DFT results

Au6Zn12Sn [R-3m] was studied in DFT-r2SCAN, where its colour CIELAB (L*) equals 91, its colour CIELAB (a*) equals -1, its colour CIELAB (b*) equals 0.00 and its colour CIELAB (C*) equals 1.
Within DFT-r2SCAN, Au3Sb2 [Ibam] is found to have a colour CIELAB (L*) of 87, a colour CIELAB (a*) of -2, a colour CIELAB (b*) of 4 and a colour CIELAB (C*) of 4.
Y2CuB2 [Cmmm] was studied in DFT-r2SCAN, where its colour CIELAB (L*) equals 66, its colour CIELAB (a*) equals -1, its colour CIELAB (b*) equals -6 and its colour CIELAB (C*) equals 6.
Within DFT-r2SCAN, Ca4PdAg3 [Pmm2] is found to have a colour CIELAB (L*) of 85, a colour CIELAB (a*) of 0.00, a colour CIELAB (b*) of 5 and a colour CIELAB (C*) of 5.
V3Co5 [Cmmm] was studied in DFT-r2SCAN, where its colour CIELAB (L*) equals 79, its colour CIELAB (a*) equals 1, its colour CIELAB (b*) equals -1 and its colour CIELAB (C*) equals 1.
Within DFT-r2SCAN, Co2Sb3Te [Pm] is found to have a colour CIELAB (L*) of 77, a colour CIELAB (a*) of 0.00, a colour CIELAB (b*) of -2 and a colour CIELAB (C*) of 2.
Ca3Bi4 [Cmcm] was studied in r²SCAN+rVV10, where its colour CIELAB (L*) equals 77, its colour CIELAB (a*) equals -2, its colour CIELAB (b*) equals 2 and its colour CIELAB (C*) equals 3.
Zr3OsCu [Cmcm] was studied in DFT-r2SCAN, where its colour CIELAB (L*) equals 79, its colour CIELAB (a*) equals 0.00, its colour CIELAB (b*) equals 4 and its colour CIELAB (C*) equals 4.
La3Ir8In [R3m] was studied in DFT-r2SCAN, where its colour CIELAB (L*) equals 83, its colour CIELAB (a*) equals 2, its colour CIELAB (b*) equals 4 and its colour CIELAB (C*) equals 5.
Ba4InP4 [P4_2/nmc] was studied in r²SCAN+rVV10, where its colour CIELAB (L*) equals 57, its colour CIELAB (a*) equals -2, its colour CIELAB (b*) equals -3 and its colour CIELAB (C*) equals 3.
Within DFT-r2SCAN, La2MgPd4P3 [P-4m2] is found to have a colour CIELAB (L*) of 71, a colour CIELAB (a*) of 3, a colour CIELAB (b*) of -2 and a colour CIELAB (C*) of 4.
Within DFT-r2SCAN, La8CoNi2Ir [P2/m] is found to have a colour CIELAB (L*) of 76, a colour CIELAB (a*) of 2, a colour CIELAB (b*) of 2 and a colour CIELAB (C*) of 3.
Within DFT-r2SCAN, MgRh2Ga [P4/mmm] is found to have a colour CIELAB (L*) of 76, a colour CIELAB (a*) of 1, a colour CIELAB (b*) of 0.00 and a colour CIELAB (C*) of 1.
Within DFT-r2SCAN, Sc2Zr [Cmcm] is found to have a colour CIELAB (L*) of 80, a colour CIELAB (a*) of 2, a colour CIELAB (b*) of -1 and a colour CIELAB (C*) of 2.
CaNi2In3 [Cmcm] was studied in DFT-r2SCAN, where its colour CIELAB (L*) equals 76, its colour CIELAB (a*) equals 3, its colour CIELAB (b*) equals -1 and its colour CIELAB (C*) equals 3.
Y3MgPd2 [P4/mmm] was studied in DFT-r2SCAN, where its colour CIELAB (L*) equals 76, its colour CIELAB (a*) equals 0.00, its colour CIELAB (b*) equals 8 and its colour CIELAB (C*) equals 8.